- Si(111):H with one H bonded to each outermost Si, reaction Si-H* + Hf(NEtMe)4 → Si-Hf(NEtMe)3* + HNEtMe (ligand exchange on a hydrogen-ended surface), 1.15 nm² supercell: r2SCAN+rVV10 (remark: not checked against measurements) adsorption energy prior to reaction, negative for binding -0.69 eV, E_rxn (separated products vs. separated reactants) 0.07 eV, reaction energy for the lowest-energy site found, between separated reactants and separated products -0.24 eV, energy of the adsorbed products relative to the separated reactants, before desorption -0.27 eV, energy needed to release the adsorbed product into the gas phase 0.34 eV
- α-cristobalite SiO2(101) with 4.9 single silanols per nm², reaction O-SiMe2(NMe2)* + iPrOH → O-SiMe2(OiPr)* + HNMe2 (co-reactant's ligand exchange; following O-H* + SiMe2(NMe2)2 → O-SiMe2(NMe2)* + HNMe2; the grafted Si is bonded to one O of the surface), 1.63 nm² cell: r2SCAN+rVV10 (remark: not checked against measurements) adsorption energy prior to reaction, negative for binding -0.93 eV, E_rxn (separated products vs. separated reactants) -0.42 eV, reaction energy for the lowest-energy site found, between separated reactants and separated products -0.48 eV, energy of the adsorbed products relative to the separated reactants, before desorption -0.81 eV, energy needed to release the adsorbed product into the gas phase 0.38 eV
- Cl/Si0.5Ge0.5(100)-(2×1) at a coverage of one Cl on each dimer atom, etch step (*Ge)2SiCl2 + HCl(g) → (*Ge)SiCl3 + *GeH (HCl breaking the Si-Ge back bond; once the site has reacted with 1 Cl2), at the Si atom initially bonded to two Cl (2.03, 2.09 Å) and two Ge (2.37, 2.43 Å), 2.37 Å bond cleaved, 1.22 nm² surface cell: HSE06-D3(BJ)//r2SCAN+rVV10 with a ωB97M-V cluster correction (remark: not checked against measurements; includes the strain of a crowded layer; one random arrangement of the alloy) pre-reaction adsorption energy (negative = favorable) -0.17 eV